Within hybrid DFT (HSE06), Sb on Si's site in alpha-quartz SiO2 in P3221 (remark: this method missed its lab check on levels) is found to have a classical barrier for nonradiative hole capture in charge state -1 of 1.10 eV.